Computed values

LC-ωPBE-D3(BJ)/SMD//B3LYP-D4 predicts that the aqueous cleavage of the Si-H bond of SiH(NH2)2-H (a cluster model of hydrogen-rich nitride or polysilazane) by water (microsolvated by 3 additional waters, in pure water, associative channel) (remark: this method missed its lab check) has a Gibbs energy of the fourth transition state relative to the separated reactants (Si-O forms and 2 H transfers, 25 °C) of 34.1 kJ/mol, a free energy of the adduct INT4 relative to the isolated reactants at 25 °C of -33.8 kJ/mol, a G(TS5, Si–H cleavage) − G(separated reactants) at 25 °C of 31.1 kJ/mol, a Gibbs energy of the fifth intermediate relative to the separated reactants (with the bond broken and a new group on the center, 25 °C) of -1.5 kJ/mol, a Gibbs free energy of TS6 relative to separated reactants (H transfer, 25 °C) of 2.5 kJ/mol and a Gibbs free energy of the product complex relative to the separated reactants at 25 °C of -101.6 kJ/mol.
ωB97M-V/C-PCM//B3LYP-D4 predicts that HF2⁻-mediated Si–Ge bond scission in the SiGe model cluster SiH2(GeH3)-GeH3 in water (with 4 extra explicit water molecules and 1 M etchant, via an associative route) (remark: this method missed its lab check; in ωB97M-V/SMD it lies below a neighboring minimum, so is no barrier from that side) has a ΔG(isolated reactants → H-transfer TS4) at 25 °C of 59.5 kJ/mol.
ωB97M-V/SMD//B3LYP-D4 predicts that H2O-mediated scission of the Si-N bond in Si(NH2)2-NH of the Si(NH2)2NH(SiH2NH)3 ring (Si3N4 cluster model) in aqueous solution (microsolvated by 3 additional waters, in pure water, associative channel) (remark: this method missed its lab check) has a ΔG‡ of TS4 (Si–N bond scission) measured from the separated reactants at 25 °C of 32.1 kJ/mol and a Gibbs free energy of the product complex relative to the separated reactants at 25 °C of -34.6 kJ/mol.
ωB97M-V/SMD//B3LYP-D4 predicts that HF-mediated Si–O bond scission in the SiO2 model cluster SiF3-OSi(OH)3 in water (with 4 extra explicit water molecules and 1 M etchant, via an associative route) (remark: this method missed its lab check) has a ΔG‡ of TS4 (Si–O bond scission) measured from the separated reactants at 25 °C of 11.0 kJ/mol and a Gibbs free energy of the product complex relative to the separated reactants at 25 °C of -0.2 kJ/mol.
ωB97M-V/C-PCM//B3LYP-D4 predicts that Si–N bond cleavage by H3PO4 together with H3O⁺ in the silicon nitride cluster model Si(NH2)2(OH)-NH2 in aqueous solution (extra explicit H2O: 3, etchant: 1 mol/L, preassociated, mechanism: associative) (remark: this method missed its lab check; in ωB97M-V/SMD it lies below a neighboring minimum, so is no barrier from that side) has a ΔG(isolated reactants → H-transfer TS4) at 25 °C of -122.4 kJ/mol.
ωB97M-V/SMD//B3LYP-D4 gives HF2⁻-mediated Sn–O bond scission in the SnO2 model cluster Sn(OH)3-OSn(OH)3 in water (6 additional explicit waters, etchant concentration 1 mol/L, via initial coordination of the entering group to the metal) (remark: this method missed its lab check; no saddle was found, so a constrained structure stands in for it; includes the metal's uptake of water; the metal may hold too few waters; forms with a further bridge, which can be much lower, were left out) a ΔG‡ of TS4 (Sn–O bond scission) measured from the separated reactants at 25 °C of -108.9 kJ/mol.
ωB97M-V/SMD//B3LYP-D4 gives Si–N bond cleavage by aqueous HF2⁻ in the silicon nitride cluster model SiF3-NHSiF3 (with 3 extra explicit water molecules and 1 M etchant, via an associative route) (remark: this method missed its lab check) a ΔG_TS4 relative to the sum of the isolated reactants (transfer of 2 H, T = 25 °C) of -13.6 kJ/mol, a Gibbs free energy of TS5 (H transfer) relative to the separated reactants at 25 °C of -46.7 kJ/mol, a ΔG of the fifth intermediate (adduct) vs. separated reactants at 25 °C of -51.0 kJ/mol, a ΔG(TS6, Si–N cleavage) vs. separated reactants at 25 °C of -46.0 kJ/mol and a Gibbs free energy of the product complex relative to the separated reactants at 25 °C of -96.7 kJ/mol.
r²SCAN-D4/SMD//B3LYP-D4 gives F⁻-induced Si–N bond scission in SiF3-NHSiH3 (a cluster representing silicon nitride) in water (with 6 extra explicit water molecules and 1 M etchant, via an associative route) (remark: this method missed its lab check; in ωB97M-V/SMD it lies below a neighboring minimum, so is no barrier from that side) a ΔG_TS4 relative to the sum of the isolated reactants (transfer of 2 H, T = 25 °C) of -30.6 kJ/mol.
LC-ωPBE-D3(BJ)/SMD//B3LYP-D4 predicts that Si–N bond scission in aqueous SiF3-N(CH3)2, a molecular model of SiCN, by H2O with the aid of H3PO4 (with 3 extra explicit water molecules and 1 M etchant, via an associative route) (remark: this method missed its lab check; no saddle was found, so a constrained structure stands in for it) has a ΔG‡ of TS4 (Si–N bond scission) measured from the separated reactants at 25 °C of -3.5 kJ/mol.
r²SCAN-D4/SMD//B3LYP-D4 predicts that HF2⁻-mediated Si–N bond scission in the SiCN model cluster SiF3-NHCH3 in water (with 3 extra explicit water molecules and 1 M etchant, via an associative route) (remark: this method missed its lab check) has a ΔG‡ of TS4 (Si–N bond scission) measured from the separated reactants at 25 °C of -58.8 kJ/mol and a Gibbs free energy of the product complex relative to the separated reactants at 25 °C of -116.8 kJ/mol.
ωB97M-V/C-PCM//B3LYP-D4 gives silicon nitride Si-N scission by HF2⁻ with NH4⁺ (aqueous, cluster model Si(NH2)3-N(SiH3)2) (extra explicit H2O: 3, etchant: 1 mol/L, preassociated, mechanism: associative) (remark: this method missed its lab check) a ΔG(TS4) vs. separated reactants (Si-N breaks, H transfer, 25 °C) of 31.2 kJ/mol and a Gibbs free energy of the product complex relative to the separated reactants at 25 °C of -53.4 kJ/mol.
ωB97M-V/SMD//B3LYP-D4 predicts that the aqueous cleavage of the Si-N bond of Si(NH2)2(OH)-NHSiH3 (a cluster model of silicon nitride) by water (4 further explicit waters, in pure water, associative path) (remark: this method missed its lab check; in ωB97M-V/SMD it lies below a neighboring minimum, so is no barrier from that side) has a ΔG(isolated reactants → H-transfer TS4) at 25 °C of 27.8 kJ/mol.
LC-ωPBE-D3(BJ)/SMD//B3LYP-D4 gives the oxidative attack of H2O2 on the In–As bond of the In(OH)2(H2O)–AsH2 cluster model of InAs in water (no extra waters treated explicitly, 1 molar etchant, oxidation in multiple steps) (remark: this method missed its lab check; includes the metal's uptake of water; the metal may hold too few waters) a ΔG‡ of TS4 (In–As bond scission) measured from the separated reactants at 25 °C of -239.9 kJ/mol and a Gibbs free energy of the product complex relative to the separated reactants at 25 °C of -261.2 kJ/mol.